Computed values

compound  space group  case  theory  remark  result  experiment
ZrAl3-type Pd3Tl  I4/mmm  neutral H interstitial, 32-atom cell  r2SCAN  -  electronic DOS in a window of about ±0.4 eV centered on the Fermi energy 0.326 states/eV per atom  -
Mg2SnGeN4  Pc, No. 7  -  r2SCAN  -  low-frequency dielectric constant 9.2  -
Cs2Al2S3O  R-3m, No. 166  -  PBE  -  bulk elastic modulus 44 GPa  -
SiGe5N8  Cc  C substituting for N (site 6 of 8), 1 in 16  r2SCAN  -  computed energy gap between occupied and unoccupied states 1.768 eV  -
HfZrCN  P3m1, No. 156  sulfur-on-nitrogen substitution (SN), substitution level 1/9  PBEsol  doubtful: it includes the strain energy of another functional's geometry  substitution energy 1.78 eV  -
sphalerite ZnTe(110) surface  -  film thickness 17.2 Å  PBE  -  E_vac − E_CBM 3.44 eV  ZnTe (zincblende, F-43m): electron affinity 3.53 eV
Cs4As3Cl3  Cm  -  HSE06@PBE  -  computed band gap 1.03 eV  -
InAlAsSb  R3m, No. 160  selenium-on-arsenic substitution (SeAs), x_Se = 14.3%  LAK  -  electronic DOS in a window of about ±0.4 eV centered on the Fermi energy 0.384 states/eV per atom  -